Calculated properties

## Ba3ScTe5 [P63/mcm], electrons
r2SCAN + SOC results
remark: The undoped crystal's own electrons and holes change the coefficient by 10 μV/K or more up to 10²¹ per cm³ at 300 K, up to 10²¹ at 600 K and up to 10²¹ at 900 K, and the second set's often at heavier doping and lower temperature too. Those values, of which some even have their sign reversed, hang on the overlap, and on giving electrons and holes the same relaxation time. r2SCAN can close a real gap. HSE06 gives these bands no gap
highest power factor over relaxation time (600 K): 0.0044 ×10¹⁰ W/(m K² s)

## rhombohedral ordered Sn0.2Ge0.8Te0.8Se0.2 [R3m, rhombohedral]
r2SCAN + SOC results
remark: The undoped crystal's own electrons and holes change the coefficient by 10 μV/K or more up to 10¹⁸ per cm³ at 600 K and up to 10¹⁹ at 900 K, and the second set's often at heavier doping and lower temperature too. Those values hang on the gap, and on giving electrons and holes the same relaxation time. r2SCAN usually makes a gap too narrow. HSE06 gives these bands a gap of 0.61 eV
undoped Seebeck coefficient (600 K): -17 μV/K
undoped Seebeck coefficient (900 K): -8 μV/K

## cubic MgO6Ra2Ru [Fm-3m, cubic]
r2SCAN results
remark: With all its spins parallel, the crystal lies 17 meV per spin above this order in r2SCAN, which is far more than in the model. So its spins don't follow the model, and none of these values can be relied on
Curie Weiss temperature: 3.0 K

## tetragonal NRhSr [P4_2/mmc, tetragonal]
r2SCAN results
daylight through a 10 nm film: 54 %

## rhombohedral AuLaMgPt [R3m, rhombohedral], 197Au Mössbauer resonance
r2SCAN results
quadrupole splitting (Au): 1.94 mm/s
field gradient Vzz (Au): 18.3 ×10²¹ V/m²
field gradient's asymmetry (Au): 0.00

## orthorhombic BaNpSe3 [Pnma, orthorhombic]
r2SCAN+rVV10 results
mean Bader charge (Ba): 1.46 e
mean Bader charge (Np): 1.88 e
mean Bader charge (Se): -1.12 e

## tetragonal LaSb2Y2 [P4/mbm, tetragonal]
r2SCAN+rVV10 results
electrons per atom (filled shells, Sb 5s): 1.5
band centre from the Fermi level (filled shells, Sb 5s): -9.65 eV
electrons per atom (filled shells, Sb 5p): 3.7
band centre from the Fermi level (filled shells, Sb 5p): -2.90 eV

## hexagonal Au3Mg [P6_3/mmc, hexagonal]
r2SCAN results
quadrupole coupling size (Au): 84.3 MHz
highest NQR line (Au): 47.0 MHz